First-principles data

Formula & Space group & System & Method & Result \\
\hline
MgZnSe2 (magnesium zinc selenide) & Pmn21, no. 31 & Al replacing Mg & HSE & charge-state transition level (+1/0) referenced to the VBM 2.94 eV; charge-state transition level (+1/0) under the CBM 0.04 eV \\
La5B2N6 & C2/m & - & r²SCAN & minimum B–N interatomic distance 1.47 Å; minimum La–N interatomic distance 2.49 Å \\
Ba4FeTaO8 (barium iron tantalum oxide) & Cmmm, no. 65 & (010)-oriented surface, top layer Ba2O2, then FeTaO4 & r2SCAN+U & on-site magnetic moment μ of the outermost Fe atoms 3.95 μB \\
Ca5Ir3O12 (calcium iridium oxide) & P-62m, no. 189 & (10-10)-oriented surface, top layer O, then O and CaIr & r²SCAN & work function Φ 5.16 eV \\